First-principles data

| formula | symmetry | system | theory | remark | result |
|---|---|---|---|---|---|
| gaseous P(NMe2)3⁺ | - | doublet, cation of: tris(dimethylamino)phosphine | ωB97X-D3(BJ) | - | zero-point energy E_ZP 6.865 eV |
| the reaction dmap* → CH3N(CH3)CHCH(CH3)O* + H* on Si-terminated NiSi2(111) | - | dmap: 1-dimethylamino-2-propoxide | optB88-vdW//rev-vdW-DF2 | the same calculation in rev-vdW-DF2 missed its lab check; the barrier may be too low, as DFT didn't follow the whole path | activation barrier relative to the adsorbed reactant 1.38 eV |
| perovskite-type CaTiO3 | - | (111) film clamped to the lattice of SrRuO3, space group Pc | r2SCAN+rVV10 | not checked against measurements | strain energy referenced to the fully relaxed, stress-free cell 68.5 meV per formula unit; average in-plane stress σ_avg (> 0 for tension) 7.4 GPa; in-plane biaxial strain (tensile positive) 2.65 % |
| an isolated pair of neutral Ne and Te atoms | - | lowest electronic state found, spin-unrestricted | scalar-relativistic r2SCAN | - | expectation value of the total spin-squared operator S² at r = 0.5 Å 0.00; expectation value of the total spin-squared operator S² at r = 0.6 Å 0.00; expectation value of the total spin-squared operator S² at r = 0.7 Å 0.00; expectation value of the total spin-squared operator S² at r = 0.8 Å 0.00; expectation value of the total spin-squared operator S² at r = 0.9 Å 0.00; expectation value of the total spin-squared operator S² at r = 1 Å 0.00 |
| clean W(110) | - | tricarbonyl(trimethylenemethane)ruthenium adsorbed on a full inhibitor layer of pyridine (bound by pyridine → C5H4N* + ½ H2; 4.7 per nm²), less one molecule per cell,, surface cell area 1.48 nm², p = 10 Pa | transition-state theory on r2SCAN+rVV10 | not checked against measurements; with estimated vibrations | log10 θ_eq of the intact molecule at 250 °C, neglecting reactions -6.3 |
| amorphous Al2O3 surface with an OH density of 7.2 nm⁻² | - | reaction O-[C4H12NSi]* + MoO2Br2 → O-MoOBr2(O[C4H12NSi])* at a full inhibitor layer of bis(dimethylamino)dimethylsilane (bound by SiMe2(NMe2)2 + H* → SiC4H12N* + C2H7N; 1.8 per nm²), less one molecule per cell,, surface cell area 1.11 nm², p = 10 Pa | transition-state theory on HSE06-D3(BJ)//r2SCAN+rVV10 | not checked against measurements; an unconfirmed saddle; one patch of a glass that a learned potential made; other bonds change too; the slab has a lower form; with estimated vibrations | log k (base 10, k in s⁻¹) for the surface reaction from the adsorbed state at 400 °C 0.7 |
| B2 ruthenium aluminide | - | substitutional P on the Al site | RPBE | not checked against measurements | defect relaxation volume -3.3 Å3; slope of the defect formation energy versus biaxial strain in the (001) plane (tensile positive) 42 meV/%; strain derivative of the defect formation energy under uniaxial tension along [100] 14 meV/% |
| 8-formula-unit anatase TiO2 cell containing 1 Dy_Ti and 1 F_O | - | Cm symmetry, lowest in energy of the configurations tested, zero-stress cell, axes as in ideal anatase (a ≤ b), single domain at constant strain and 0 K | DFT (LDA) | the same calculation in r2SCAN+rVV10 missed its lab check; the anatase cell is probably only metastable; functionals disagree over twofold along one direction; the cell is polar, so this may be a frozen ferroelectric's response | isotropic average of the static dielectric tensor 47.0; ε_a(0) 35.0; b-axis static k value 83.0; total (ionic + electronic) dielectric constant in the c direction 23.1 |
| aluminum (Al) | Fm-3m | decohesion at a (111) layer of gallium atoms substituting for aluminum, 3.63 Ga atoms/nm² (1 per 4 primitive surface cells), charge-neutral supercell, cleaved between atomic layers 2.30 Å apart | RPBE on rescaled r2SCAN geometries | not checked against measurements | relaxed W_sep (total for the two surfaces) 1.368 J/m^2 |
| gaseous OsO4 | - | name: osmium tetroxide | ωB97M-V//ωB97X-D3(BJ) | not checked against measurements | AEA 2.46 eV |
| gaseous CHF=CH | - | name: 2-fluorovinyl radical | ωB97M-V//ωB97X-D3(BJ) | - | C 2p character of the orbital vacated on vertical ionization 79 %; F 2p character of the orbital vacated on vertical ionization 16 %; ionized-orbital character not attributable to occupied free-atom shells (vertical ionization) 5 %; r_rms (ionized orbital, vertical ionization) 1.3 Å |
| V_O in TaN(001)/a-HfO2/TaN(001) with 4.8×10¹⁴ cm⁻² extra O | - | d = 2.0 Å from the electrode's outermost plane, interface 1, 2 Hf + 1 Ta coordination, 8.0×10¹³ cm^-2 | DFT-PBEsol | one site in one model; includes another atom's leaving its site; only metastable here; only its sign was checked against measurements | change in electron barrier height, ΔΦ_B,n (positive = higher EWF) -0.02 eV |
| isolated Ca⁰–Ge⁰ atom pair | - | spin treatment: unrestricted, state: lowest found | scalar-relativistic r2SCAN | - | net number of unpaired electrons at 0.6 Å 4; net number of unpaired electrons at 0.7 Å 4; net number of unpaired electrons at 0.8 Å 4; net number of unpaired electrons at 0.9 Å 2; net number of unpaired electrons at 1 Å 0.00; net number of unpaired electrons at 1.1 Å 0.00 |
| H-terminated Ge(100)-(2×1) (one H per dimer atom) | - | etch step (*Ge)2(*GeH)GeH + HF(g) + H2O(g) → (*Ge)2(*GeH)GeF + H2(g) + H2O(g) (HF replacing H, with H2O as the proton's relay), computational cell spanning 1.28 nm² in the surface plane | HSE06-D3(BJ)//r2SCAN+rVV10 with a ωB97M-V cluster correction | not checked against measurements | co-adsorption energy of the two reactant molecules (negative if bound) -0.73 eV; reaction energy from separated reactants to separated products -0.28 eV; ΔE (separated reactants → adsorbed products) -0.77 eV; ΔE for desorbing both volatile reaction products 0.49 eV |
| 2H-molybdenum disulfide | - | Nb–H complex (Nb_{Mo}–H_{i}), 2H polytype, at the measured lattice, charge 0, Cs symmetry, local vibrational mode: the 2nd highest of 3, a bend or wag of H across its bond to S | DFT (r2SCAN) | the structure may be metastable in r2SCAN | harmonic frequency shift Δω for ³⁴S substituting for one ³²S at a distance of 1.36 Å from the defect's hydrogen -2.9 cm-1 |
| the reaction MoO2Cl2* + BH2* → MoO2Cl* + BH2Cl* on Mo(110) | - | - | rev-vdW-DF2 | this method puts whole depositions too far uphill | ΔE of reaction with adsorbates at infinite separation 0.54 eV |